First-principles data

Task: estimate the DD-PBE0 on HSE06 geometries result for Si on Ge's site next to a vacancy of Ge in rutile GeO2 [P42/mnm] (charge -3, spin 1/2, about C1 symmetry, nucleus: Ge with 6 O at 1.86 to 1.91 Å, 4.37 Å from the atom with the most spin).
Answer: ⁷³Ge NQCC (eQV_zz/h) 17.3 MHz and spin-up minus spin-down electron count in the atom's Voronoi cell 0.000 electrons

Task: estimate the DD-PBE0 on HSE06 geometries result for a Vac_O-Ge_Y pair in cubic Y2O3 [Ia-3, no. 206] (charge -2, spin 1/2, on the Y site with 6 O at a mean 2.28 Å, about C1 symmetry, nucleus: Ge with 1 O at 1.93 Å and 1 Y at 2.94 Å, part of the defect and with the most spin).
Answer: ⁷³Ge NQCC (eQV_zz/h) 106 MHz and spin-up minus spin-down electron count in the atom's Voronoi cell 0.623 electrons